Simulation summary

Task: estimate the PET-OMat-S (machine-learned potential) result for the Zn-Al compound Zn₃Al (Imm2, No. 44).
Answer: formation energy per atom 0.03 eV atom⁻¹

Q: What does r2SCAN+D3(BJ) give for Ge₅SiSn₆ (Cm, No. 8)?
A: The calculated band gap Eg is 0.00 eV.

Q: What does HSE06 give for the Sc-Ag-Ga compound ScAgGa (P-6m2, No. 187)?
A: The DOS within ~0.2 eV of EF is 0.565 states/eV per atom, the mean Fermi speed is 5.037 10⁵ m/s, the G_VRH is 51.32 GPa, the Young's modulus (Voigt–Reuss–Hill average) is 129.3 GPa, the elastic constant C11 is 187.1 GPa and the elastic constant C12 is 63.73 GPa.

Task: estimate the HSE06 result for HfZrN (Cmmm).
Answer: frequency of the lowest Γ-point optical mode (negative values denote imaginary frequencies) 36.26 cm-1

Task: estimate the PBEsol result for the Ta-In compound Ta₃In (P4/mmm, No. 123).
Answer: bulk resistivity at room temperature 26.5 μΩ cm

Task: estimate the LDA result for Na₂PbSnCl₆ (sodium lead tin chloride) (R3, No. 146).
Answer: cell volume per atom 26.2 A^3/atom

Task: estimate the rVV10 result for Al₂Br₂SSe (P-1, No. 2) (same cell size and shape as Al₂SeSCl₂).
Answer: frequency of the lowest Γ-point optical mode (negative values denote imaginary frequencies) 49.99 cm-1

Q: What does LDA give for FePtNi2N (P4/mmm) (remark: not the ground state)?
A: The cell volume per atom is 10.4 A^3/atom.